{"formula": "SrHfO3", "sg": "R-3c", "case": "substitutional antimony on the hafnium site, sublattice concentration 1/6", "xc": "optB86b-vdW", "remark": "doubtful: it includes the strain energy of another functional's geometry", "substitution energy E_sub [eV]": 7.82}
{"formula": "YbCuSb", "sg": "Cmc2_1", "case": "substitutional arsenic on the antimony site, sublattice concentration 1/8", "xc": "BEEF-vdW", "remark": "doubtful: it includes the strain energy of another functional's geometry", "substitution energy E_sub [eV]": -0.27}